Simulation summary

Q: What does r²SCAN with HSE06 band edges give for the ruthenium interstitial (Ruᵢ) in zinc-blende cadmium sulphide (remark: a lower state may be missing; a further charge may be stable)?
A: The lowest stable charge is 0.00 e.

Task: estimate the r²SCAN-D4//ωB97X-D3(BJ) result for the gas-phase electron-impact dissociative ionization Ru(C₂H₄)(CO)₄ + e⁻ → CO⁺ + Ru(C₂H₄)(CO)₃ + 2e⁻ (remark: not checked against measurements).
Answer: thermochemical threshold energy at 0 K 15.37 eV

Task: estimate the transition-state theory on RPBE//r²SCAN+rVV10 result for the reaction O-AlMe(OiPr)* + H → O-AlMe(OCMe2)* + H2 (hydrogen abstraction by a radical; following O-H* + AlMe2(OiPr) → O-AlMe(OiPr)* + CH4; the grafted Al is bonded to one O and one OH of the surface) on hydroxylated (101) surface of α-cristobalite SiO₂, 4.9 OH nm⁻², all single silanols (1.63 nm² cell) (remark: not checked against measurements).
Answer: log10 of the rate of crossing the barrier in s⁻¹ (from the gas at 1 Torr, per free site, 100 °C) 5.2, log10 of the rate of crossing the barrier in s⁻¹ (from the gas at 1 Torr, per free site, 200 °C) 5.2, log10 of the rate of crossing the barrier in s⁻¹ (from the gas at 1 Torr, per free site, 300 °C) 5.3 and log10 of the rate of crossing the barrier in s⁻¹ (from the gas at 1 Torr, per free site, 400 °C) 5.3

Q: What does HSE06 ΔSCF on r²SCAN geometries give for an O atom (neighbours Ga at 1.86 Å (which has 4 O), Ga at 1.88 Å (4 O), Zn at 2.02 Å (4 O); 3.78 Å from the defect) at an O vacancy (charge 0; the missing O was bonded to 1 Ga and 2 Zn; nearest metals Zn at 1.4 Å, Ga at 1.5 Å, Zn at 2.2 Å, Ga at 3.2 Å and Ga at 3.5 Å) in a-GaZnO (Ga:Zn = 1:2) (remark: not checked against measurements; a learned potential made the glass)?
A: The core-level O 1s binding-energy shift (relative to its element's mean in the defect-free film) is 0.53 eV.

Task: estimate the B3LYP-D4/C-PCM result for TS1 of aqueous Si-N scission by NH₂O⁻ (silicon nitride modeled as the cluster Si(NH₂)₂F-NHSiH₃) (3 further explicit waters, etchant at 1 mol/L, associative path; at this point: Si-O forms).
Answer: Si-N distance (bond to the leaving group) 1.712 Å, magnitude of the imaginary frequency 95 cm-1, Si-O distance (forming bond) 2.708 Å and angle between the forming bond and the bond to the leaving group 82 degrees

Q: What does ωB97M-V/SMD//B3LYP-D4 give for H₃PO₄-assisted hydrolysis of the Si–O bond in the silicon oxynitride cluster model Si(NH₂)₂(OH)-OSiH₃ in aqueous solution (3 further explicit waters, etchant at 1 mol/L, associative path) (remark: this method missed its lab check; in ωB97M-V/SMD it lies below a neighboring minimum, so is no barrier from that side)?
A: The Gibbs energy of the fourth transition state relative to the separated reactants (H transfer, 25 °C) is -50.4 kJ/mol, the Gibbs energy of the seventh transition state relative to the separated reactants (H transfer, 25 °C) is -31.7 kJ/mol and the Gibbs energy of the eighth transition state relative to the separated reactants (H transfer, 25 °C) is -25.0 kJ/mol.

Q: What does harmonic transition-state theory on RPBE//rev-vdW-DF2 give for the reaction HN(CH3)2* → N(CH3)2* + H* on Si-terminated NiSi2(111)?
A: The log10 of the forward rate constant in s⁻¹ (200 °C) is 3.1, the log10 of the forward rate constant in s⁻¹ (300 °C) is 4.8, the log10 of the forward rate constant in s⁻¹ (400 °C) is 6.0, the log10 of the backward rate constant in s⁻¹ (300 °C, per site at unit coverages) is 1.8 and the log10 of the reaction probability per collision from the gas (300 °C) is -9.7.

Task: estimate the r²SCAN result for the carbon–phosphorus complex (C_Si–P_Si) in beta-silicon nitride (P6₃/m, no. 176) (charge -1, C1 symmetry, local vibrational mode: the 5th highest of 5, in a phonon gap) (remark: its lab check passed, but had no case like this; may lie within the host's longitudinal optical band).
Answer: harmonic wavenumber 762 cm-1 and harmonic wavenumber (¹³C in place of ¹²C at the defect's C) 756 cm-1

Task: estimate the RPBE//rev-vdW-DF2 result for the bond scission of adsorbed CH₂NH₂ that gives CH₂NH* and H* on rhodium (111).
Answer: activation barrier from the adsorbed reactant 1.41 eV

Task: estimate the r²SCAN on r²SCAN+rVV10 geometries result for a surface O atom (bonded to 3 Al, and to Al of the adsorbate; level with the adsorbate-free surface's top heavy atom; one of 3 alike) beside reacted AlEt3 (split into C2H5Al (on O) and 2 × C2H5 (on Al)) on pristine (0001) facet of α-phase Al₂O₃ (coverage 0.73 per nm²) (remark: other products may be lower).
Answer: Bader charge of O (ground state) -1.70 e, Bader charge of O (with the core hole, counting its charge) -0.99 e and range of the initial-state O 1s shifts over the like atoms (highest less lowest) 0.22 eV

Q: What does HSE06-D3//r²SCAN+rVV10 give for ClF₃ on Si(100)-(2×1) with each dimer atom capped by a single H (coverage 0.85 per nm², reacted: split into Cl (on Si) and 3 × F (on Si), 3 Cl-F bonds opened) (remark: not checked against measurements; other products may be lower)?
A: The reactive adsorption energy from the gas (negative if exothermic) is -10.94 eV.

Q: What does transition-state theory with Eckart tunneling on r²SCAN-D4//ωB97X-D3(BJ) give for the gas-phase insertion Si(CH3)3(N(CH3)2) + SiCl2 → CH3N(CH3)Si(CH3)2SiCl2CH3 (remark: the same calculation in ωB97M-V missed its lab check on rates; may be far slower at low pressure)?
A: The log10 of the rate constant in cm³ molecule⁻¹ s⁻¹ (100 °C, high-pressure limit) is -26.1, the log10 of the rate constant in cm³ molecule⁻¹ s⁻¹ (200 °C, high-pressure limit) is -24.1, the log10 of the rate constant in cm³ molecule⁻¹ s⁻¹ (300 °C, high-pressure limit) is -22.7 and the log10 of the rate constant in cm³ molecule⁻¹ s⁻¹ (400 °C, high-pressure limit) is -21.7.

Q: What does PBE0-D3(BJ) give for gaseous Cu(iPrCp)?
A: The shortest Cu-C distance (centre to ligand) is 2.148 Å, the longest Cu-C distance (centre to ligand) is 2.166 Å, the intrinsic atomic orbital charge on the central Cu is 0.89 e and the Bader charge on the central Cu is 0.54 e.

Q: What does rev-vdW-DF2 give for TiI₄(ads) on TiSi(210) (Si-term., b < c < a)?
A: The shortest bond from adsorbate Ti to surface Si is 2.48 Å, the shortest bond from adsorbate Ti to surface Ti is 3.12 Å, the shortest bond from adsorbate I to surface Ti is 2.82 Å, the shortest bond from adsorbate I to surface Si is 3.02 Å and the longest Ti-I bond length within the adsorbate is 3.00 Å.

Q: What does r²SCAN+rVV10 on rev-vdW-DF2 geometries give for an ordered monolayer of the phosphonic acid C12H27O3P (R-PO(OH)2 → RPO3H* + ½ H2, R = dodecyl) on bare (110)-oriented tantalum surface (3.72 molecules per nm², 2 per cell) (remark: this kind of calculation missed its lab check; such changes were mostly too negative)?
A: The change in work function on coating is -2.92 eV.

Task: estimate the LDA result for wurtzite AlN with Zn on 4.17% of the cation sites and Zr on 4.17% of the cation sites (stress-free, one quasi-random Al44Zn2Zr2N48 cell) (remark: the same calculation in r2SCAN+rVV10 missed its lab check).
Answer: electromechanical coupling kt² 9.4 %